Calculated properties

According to WC, MgW in Cmmm (-3% biaxial strain in the (010) plane, other dimensions held) has a DOS near EF (about ±0.2 eV) of 0.528 states/eV per atom.
At the r2SCAN level, trigonal CNNbTa in P3m1, No. 156 shows a DOS near EF (about ±0.2 eV) of 0.582 states/eV per atom and a Fermi velocity averaged over the Fermi surface of 3.884 10⁵ m/s.
According to PBEsol, tetragonal CCd2K4S2 in P4/mmm, No. 123 (at 1 GPa) has a DOS near EF (about ±0.2 eV) of 0.486 states/eV per atom.
At the PBEsol level, tetragonal Ag3W in I4/mmm, No. 139 shows a DOS near EF (about ±0.2 eV) of 0.982 states/eV per atom and a Fermi velocity averaged over the Fermi surface of 2.183 10⁵ m/s.
According to LDA, orthorhombic AlAsBN in Pmm2, No. 25 (at 4 GPa) has a DOS near EF (about ±0.2 eV) of 0.191 states/eV per atom and a Fermi velocity averaged over the Fermi surface of 8.496 10⁵ m/s.
At the PBEsol level, tetragonal FeLaO2S in P4/mmm, No. 123 shows a DOS near EF (about ±0.2 eV) of 0.572 states/eV per atom, a spin polarisation of the electronic states near the Fermi level of -58.33 % and a largest local spin magnetic moment μ_spin of 2.820 μB.
At the PBEsol level, hexagonal AgAl in P-6m2, No. 187 shows a DOS near EF (about ±0.2 eV) of 0.231 states/eV per atom and a Fermi velocity averaged over the Fermi surface of 10.16 10⁵ m/s.
At the PBEsol level, Cd3P2 in P-3m1 shows a DOS near EF (about ±0.2 eV) of 0.186 states/eV per atom, an elastic tensor component C11 of 97.76 GPa, an elastic tensor component C12 of 71.27 GPa, an elastic tensor component C13 of 46.26 GPa, an elastic tensor component C33 of 101.8 GPa and an elastic tensor component C44 of 6.37 GPa.
According to LAK, cubic C3Hf4N in Pm-3m, No. 221 has a DOS near EF (about ±0.2 eV) of 0.141 states/eV per atom.
At the LDA level, trigonal HfSe4Ti in P-3m1, No. 164 (+1% uniaxial strain along [11-20]) shows a DOS near EF (about ±0.2 eV) of 0.206 states/eV per atom.
At the AM05 level, α-SiZr shows a DOS near EF (about ±0.2 eV) of 0.272 states/eV per atom.
At the rVV10 level, trigonal Al2NP in P-3m1, No. 164 shows a DOS near EF (about ±0.2 eV) of 0.205 states/eV per atom.